Simulation summary

r2SCAN predicts that ordered ScSe₀.₅S₀.₅ (R3m) has an imaginary part of the interband dielectric function at 3 eV of 3.6 and an imaginary part of the interband dielectric function at 5 eV of 6.3.

r2SCAN+U predicts that ZnMn₄F₁₀ (R3̄m) has a largest on-site spin moment (sphere-integrated) of 4.39 μ_B.

r2SCAN gives Hf₄Fe₇Si₆ (Im3̄m) a modulus of rigidity of 101 GPa, a Young's modulus (Y) of 254 GPa, a negative ratio of transverse to axial strain of 0.25, a volumetric mass density of 9.18 g/cc, a bulk modulus of 169 GPa and an A^U of 0.13.

r2SCAN+rVV10 predicts that C16H18Cs2N4O12V2 (P-1) has a Bader partial charge averaged over Cs sites of 0.92 e, a Bader partial charge averaged over V sites of 2.21 e, a Bader partial charge averaged over C sites of 0.32 e, a Bader partial charge averaged over O sites of -1.14 e, a Bader partial charge averaged over N sites of -0.88 e and a Bader partial charge averaged over H sites of 0.33 e.

r2SCAN+rVV10 gives K2Y2SnS6 (C2/m) an electron band mass of 0.73 m₀.

r2SCAN gives Cu₅P (Cmmm) a Bader partial charge averaged over Cu sites of 0.12 e and a Bader partial charge averaged over P sites of -0.62 e.

r2SCAN+rVV10 gives La₅NiTe₂ (Pbam) a second-order elastic constant C11 of 56.8 GPa, a second-order elastic constant C12 of 30.1 GPa, a second-order elastic constant C13 of 44.0 GPa, a second-order elastic constant C22 of 84.4 GPa, a second-order elastic constant C23 of 46.3 GPa and a second-order elastic constant C33 of 78.7 GPa.

HSE06 predicts that ordered Nd₂Zr₁.₅Ti₀.₅O₇ (R3̄m) (remark: 4f levels left out) has a calculated electronic band gap of 4.9 eV.

r2SCAN+rVV10 predicts that KMgPaTe₃ (P2₁/m) has a number of electrons in occupied 3p states per K atom of 6.0, a number of electrons in occupied 6d states per Pa atom of 2.7, a number of electrons in occupied 5f states per Pa atom of 1.8, a number of electrons in occupied 5s states per Te atom of 1.7 and a number of electrons in occupied 5p states per Te atom of 4.7.

r2SCAN+rVV10 gives LiSr₂PuSe₄ (P2/m) an E_f of -2.0 eV per atom.

HSE06 gives Ba6SbS2Br3 (C2/m) a calculated SOC-corrected band gap of 0.00 eV.

r2SCAN gives CaRuRhC₂ (I4̄m2) (remark: metallic, and in good metals electrons carry most of the heat) a Pugh ratio (K/G) of 2.87, a vl of 5.38 km/s, a transverse elastic wave velocity vt of 2.62 km/s, an average acoustic velocity of 2.95 km/s, a ΘD of 364 K and a minimal lattice thermal conductivity (k_min) of 1.0 W/m-K.

r2SCAN gives Zn₆Ga₁₂Sn (R3̄m) a DOS at EF with SOC of 0.35 per eV per atom.

r2SCAN gives Ca₂PtIn₃ (P6₃/mmc) a Bader partial charge averaged over Ca sites of 1.34 e, a Bader partial charge averaged over Pt sites of -1.58 e and a Bader partial charge averaged over In sites of -0.37 e.

r2SCAN shifted to the HSE06 gap gives AuInGeSe3 (Cmcm) a calculated energy difference ΔE (absorption onset minus band gap) of 0.62 eV, a direct absorption onset at α = 10 μm⁻¹ of 2.06 eV, a direct contribution to the absorption coefficient at 589 nm of 16 per μm and a limiting efficiency of a 0.5-micrometre-thick solar cell based on the direct absorption spectrum of 20.2 %.

r2SCAN gives La₅Ge₃S (P6₃/mcm) a V/N of 28 Å^3/atom.